Compound, Space group, Case, Theory, Lowest q = 0 optical phonon frequency ν_opt (minus sign if imaginary) [cm⁻¹]
L12 TiPt3, Pm-3m, +2.4% biaxial strain in the (001) plane, MEAM (force field), 109.8
tetragonal MoGeNi, I4mm, -, MACE-MPA-0 (machine-learned potential), 80.38
Na2CaSe2, Ibam, -, PET-OMat-S+D3(BJ) (machine-learned potential), -75.89
rhombohedral NaYbSe2, R-3m, "-3% [1-100] uniaxial strain, lateral dimensions fixed", PBE, 104.7